DFT results

r2SCAN with semicore states predicts that the 108 O atoms in amorphous Ga2O3 (defect-free, quenched sample 8) (remark: such values missed their lab check; a learned potential made the glass) has an absolute oxygen-17 quadrupolar coupling C_Q averaged over all oxygen atoms of 5.17 MHz, a mean absolute ¹⁷O quadrupolar coupling constant C_Q over the 102 sites coordinated by 3 metal atoms of 5.27 MHz and a mean absolute ¹⁷O quadrupolar coupling constant C_Q over the 5 sites coordinated by 4 metal atoms of 2.99 MHz.
r2SCAN with semicore states gives a-In-Ga-O (cation ratio In:Ga = 1:1) (free of defects) (remark: such values missed their lab check; a learned potential made the glass) an average magnitude of the ¹⁷O quadrupole coupling constant C_Q (mean of 8 melt-quenched structures) of 4.19 MHz, a mean absolute C_Q(¹⁷O), min. of 8 quenched samples of 3.92 MHz, a highest per-sample mean magnitude of the ¹⁷O nuclear quadrupole coupling constant C_Q across 8 quenched samples of 4.43 MHz, a 1σ dispersion of the mean absolute C_Q(¹⁷O) over 8 quenched samples of 0.18 MHz, a mean size of the quadrupole coupling C_Q of ⁷¹Ga, mean over 8 quenched samples of 18.0 MHz and an average magnitude of the ⁷¹Ga quadrupole coupling constant C_Q, minimum of 8 quenched samples of 16.6 MHz.